At the Boltzmann equation in r2SCAN+rVV10 level, InC3Te (space group P-6m2) (temperature: 300) shows a mean fractional phonon linewidth ⟨Γ/ω⟩ at T = 300 K from vdW-corrected r²SCAN of 0.9 % and a fraction of the phonon thermal conductivity carried by interband tunneling at 300 K (r2SCAN BTE) of 1.00 %.
At the rev-vdW-DF2 level, Si(CN2)2 (space group P-4n2) shows a formation energy per atom of -0.17 eV per atom.
At the r²SCAN level, K3Ta2As (potassium tantalum arsenide) (space group Cmcm) shows a bulk elastic modulus of 13 GPa.
According to r²SCAN, Li2Cd (space group P6222) has a ρ_calc of 3.85 g/cm^3, a cohesive energy per atom of 1.59 eV per atom and a total density of states (TDOS) at EF of 0.327 per eV per atom.
According to r²SCAN, Mg4SiN4 (space group Cmcm) has a magnetic moment per atom of 0.00 Bohr magnetons per atom.
At the r²SCAN level, Rb4Zn6Ga4SnSb12 (space group I-43m) (temperature: 300) shows a r2SCAN Boltzmann-transport lattice thermal conductivity κl along the best-conducting direction at 300 K of 2.12 W/m-K, a r2SCAN-BTE orientationally averaged lattice thermal conductivity at 300 K in the isotopically pure limit of 2.18 W/m-K, a r2SCAN BTE 4ph share of heat-carrying phonon scattering at T = 300 K of 9.5 %, a phonon mean free path at 50% cumulative lattice thermal conductivity at 300 K (BTE, r2SCAN) of 76.5 nm, a lattice contribution to the thermal conductivity along a at 300 K (Boltzmann transport, r2SCAN functional) of 2.12 W/m-K and a κL along b at 300 K (r2SCAN, phonon BTE) of 2.12 W/m-K.
According to linear response in r2SCAN, Sc6AsSe5 (space group C2/m) has an EPC constant λ of 0.41.
According to HSE, CaLu2O4 (calcium lutetium oxide) (space group P2/m) has a formation energy per atom of -3.31 eV per atom.
According to HSE, Cs2Cd3Te4 (cesium cadmium telluride) (space group Ibam) (carriers: both) has a minimum vertical separation between the two lowest conduction bands near the CBM (HSE06) of 0.39 eV and a min[E_CB2(k) − E_CB1(k)] for k near the CBM (HSE06, up to 5 eV) of 0.39 eV.
According to r2SCAN+rVV10, TiMo2 intermetallic (space group P-3m1) has a volume per atom of 15.6 Å^3/atom.
According to r²SCAN, Li2BaSiS4 (space group I-42m) has a ρ_calc of 2.90 g/cm^3, an energy above the convex hull of competing phases of -9 meV per atom and a cohesive energy per atom of 4.31 eV per atom.
According to an independent-particle absorption spectrum (r2SCAN, shifted to HSE06's gap), Mg2TaCu3As4 (magnesium tantalum copper arsenide) (space group P-42m) (gap: HSE06, wavelength: 589, thickness: 500) has a computed energy of the absorption threshold above the fundamental gap of 0.74 eV, a 589 nm refractive index of 3.91 and an optical birefringence at 589 nm of 0.393.
At the r²SCAN level, LiCaCuSiS4 (space group P3_1) (remark: without LO-TO splitting) shows an ω_max(Γ) of 560 1/cm.
According to r2SCAN+rVV10, La4Be5B11O27F (space group P1) has a bulk elastic modulus of 172 GPa.
At the r²SCAN level, Zn5Ga12O2N14 (space group Imm2) (temperature: 300, grain: 100) shows a r2SCAN Boltzmann-transport lattice thermal conductivity κl along the best-conducting direction at 300 K of 49.82 W/m-K, a r2SCAN-BTE orientationally averaged lattice thermal conductivity at 300 K in the isotopically pure limit of 39.30 W/m-K, a r2SCAN BTE 4ph share of heat-carrying phonon scattering at T = 300 K of 4.3 %, a phonon mean free path at 50% cumulative lattice thermal conductivity at 300 K (BTE, r2SCAN) of 253.4 nm, a lattice contribution to the thermal conductivity along a at 300 K (Boltzmann transport, r2SCAN functional) of 49.82 W/m-K and a κL along b at 300 K (r2SCAN, phonon BTE) of 8.22 W/m-K.
According to r²SCAN, the (02-21) face of WB6O12 (space group R-3) has an ionisation energy of 8.09 eV.